Nb2 O8 Sc1 Y1 in I4̄; SevenNet-l3i5 (machine-learned potential); highest zone-center phonon frequency of the computed cell 755.7 1/cm; ΔH_mix relative to YNbO₄ (I41/a) and ScNbO₄ (I41/a) 10.92 meV atom⁻¹
Cl1 I3 N4 U4 in I4mm; SevenNet-l3i5 (machine-learned potential); highest zone-center phonon frequency of the computed cell 572.9 1/cm
Al3 Re1 U2 in P6₃/mmc; SevenNet-0 (machine-learned potential); highest zone-center phonon frequency of the computed cell 401.5 1/cm
Pb2GeO4 in Fddd; PBEsol0; highest zone-center phonon frequency of the computed cell 764.2 1/cm
Hf1 S8 Sn3 in R3̄m; DFT (PBEsol); highest zone-center phonon frequency of the computed cell 329.7 1/cm; ΔH_mix relative to SnS₂ (Fd3̄m) and HfS₂ (Fd3̄m) 49.85 meV atom⁻¹
Ag3 Zn2 in C2/m; MACE-MPA-0 (machine-learned potential); highest zone-center phonon frequency of the computed cell 151.6 1/cm
Ge3 O12 Si1 Zn4 in Cm; rigid-ion Morse (force field); highest zone-center phonon frequency of the computed cell 1063 1/cm
Cu1 Ga2 Ni1 Zr8 in P422; PET-OMat-S (machine-learned potential); highest zone-center phonon frequency of the computed cell 247.0 1/cm; ΔH_mix relative to Zr₄NiGa (P4/mcc) and Zr₄CuGa (P4/mcc) 6.345 meV atom⁻¹
Bi2 O8 Si1 Sr1 in P3̄; PET-OMAD-S (machine-learned potential); highest zone-center phonon frequency of the computed cell 718.2 1/cm
As2 Cu4 La2 P1 in C222₁; PET-OMat-S (machine-learned potential); highest zone-center phonon frequency of the computed cell 299.9 1/cm; ΔH_mix relative to La₂Cu₄P₃ (I4̄m2) and La₂Cu₄As₃ (I4̄m2) 14.20 meV atom⁻¹
O6 Sr2 Ti1 Zr1 in Fm3̄m; DFT (PBEsol); highest zone-center phonon frequency of the computed cell 843.8 1/cm
Ag1 Bi1 Br4 Cs2 I2 in I4/mmm; PET-MAD-S 1.6 (machine-learned potential); highest zone-center phonon frequency of the computed cell 159.2 1/cm
Np4AsP3 in Im-3m; r2SCAN meta-GGA (remark: doubtful); highest zone-center phonon frequency of the computed cell 217.9 1/cm
Co3 Hf12 Pt1 in Fm3̄; MACE-MPA-0 (machine-learned potential); highest zone-center phonon frequency of the computed cell 163.8 1/cm
Ge1 Sc4 Si1 Zn6 in Fmm2; PET-MAD-S 1.6 (machine-learned potential); highest zone-center phonon frequency of the computed cell 318.6 1/cm
F6 K1 Mn2 Rb1 in I4̄2m; PET-OMat-S+D3(BJ) (machine-learned potential) (remark: not the ground state); highest zone-center phonon frequency of the computed cell 490.6 1/cm; ΔH_mix relative to KMnF₃ (I4/mcm) and RbMnF₃ (I4/mcm) 2.322 meV atom⁻¹